| formula | space group | case | method | average distance between the defect C atom and 2 neighboring O atoms [Å] |
|---|---|---|---|---|
| polar orthorhombic HfO₂ | Pca2₁ | Mg_Hf–C_O pair, net charge +2, oxygen site of coordination number 3, defect symmetry C1 | HSE06 at r²SCAN's lattice | 1.300 |
| HfZrO4 | Pc | C on O's site next to Y on Zr's site, polar orthorhombic phase, Hf and Zr in alternate (001) planes, charge +1, at a 3-fold site of O, C1 symmetry | PBEsol at r²SCAN's lattice | 1.483 |